individual Si atom on the (0001) surface of Ru by RPBE (remark: the same calculation in r2SCAN+rVV10 missed its lab check on barriers) => hopping diffusion barrier in the easiest direction 0.327 eV
interstitial carbon at an asymmetric grain boundary in bcc molybdenum (Σ23, 40.5°, (5 1̄4 3)∥(5̄ 1̄3 6)), site ranked 69 of 82 by stability with a machine-learned interatomic potential (1 = most stable), 0.66 solute atoms/nm² by r²SCAN => shortest C-Mo distance 1.94 Å, Bader charge of the C solute -1.55 e, Voronoi volume of the C solute 9.3 Å³
TiCl₄ adsorbed on the hydroxylated (0001) surface of α-Al₂O₃ carrying 5.1 terminal and 5.1 bridging OH per nm², molecularly adsorbed at 0.73 per nm² by HSE06-D3//r²SCAN+rVV10 (remark: not checked against measurements) => adsorption energy (negative if bound) -1.20 eV
amorphous SiO₂ with 4.1 OH per 100 Å² of surface, reaction O-H* + MoO2Cl2 → O-MoO2Cl* + HCl at a full inhibitor layer of butylphosphonic acid (bound by BuPO3H2 + OH* → PC4H10O3* + H2O; 3.4 per nm²), less one molecule per cell,, supercell area of 1.45 nm² by HSE06-D3(BJ)//r²SCAN+rVV10 (remark: not checked against measurements; one patch of a glass that a learned potential made; the slab has a lower form) => reaction energy (from the separated reactants to the adsorbed products) -0.47 eV
amorphous In₂O₃, O atom (bonded to 3 In; to 4 In without the defect; 2.59 Å from the defect) at interstitial H (charge -1; as a hydroxyl; nearest metals In at 2.7 Å, In at 2.9 Å, In at 2.9 Å, In at 3.0 Å and In at 3.2 Å) by LAK on r²SCAN geometries (remark: such values missed their lab check; a learned potential made the glass; the structure isn't a minimum in HSE06; it may ionize in a larger cell; metals trap two of the electrons, and in HSE06 such forms are almost never as stable as charge +1; includes a lasting rearrangement of the glass) => quadrupole coupling C_Q of ¹⁷O -2.08 MHz
low-density a-InGaZnO₄ (ρ = 5.53 g/cm³), O atom (bonded to 3 In; 3.17 Å from the defect) at an O vacancy holding one H (charge -1; as H on metal; the missing O was bonded to 2 In and 1 Zn; nearest metals Zn at 1.7 Å, In at 1.7 Å, In at 2.3 Å, Zn at 3.2 Å and In at 3.3 Å) by r²SCAN (remark: such values missed their lab check; a learned potential made the glass; metals trap two of the electrons, and in HSE06 such forms are almost never as stable as charge +1) => quadrupole coupling C_Q of ¹⁷O 3.91 MHz, field-gradient asymmetry η 0.79
Cl-covered Si(001)-2×1 with rebonded SB steps, reaction GeH2(g) + Cl* → GeH2Cl* (insertion in a surface bond) at a surface Si atom that is rebonded to a step, 4.73 nm² cell by HSE06-D3(BJ)//r²SCAN+rVV10 (remark: not checked against measurements) => adsorption energy before reaction (negative if bound) -1.41 eV, reaction energy (from the separated reactants to the product) -2.07 eV
perovskite-phase BaTiO₃ with Ca occupying 7 of the Ba sites in 8 formula units, one quasi-random cell, stress-free, space group Pm, pseudocubic axes a ≤ b ≤ c, single domain at 0 K and fixed strain by LDA (remark: the same calculation in r2SCAN+rVV10 missed its lab check; the cell is polar, so this may be a frozen ferroelectric's response) => mean static permittivity 96.5, static permittivity along a 167, static permittivity along b 56.8, static permittivity along c 65.8